Al(Si)–B(C) in 4H-silicon carbide (P6_3mc, #186) was studied in r²SCAN, where its metastable charge-state transition level (4+/3+) referenced to the VBM equals -0.05 eV.
Within r²SCAN, the 197Au Mössbauer spectrum of LaPdAuSi2 (I-4m2) is found to have a quadrupole splitting (QS) at the Au site of -0.43 mm/s, an electric field gradient V_zz at Au of -4.07 ×10²¹ V/m² and an EFG asymmetry parameter η at the Au site of 0.00.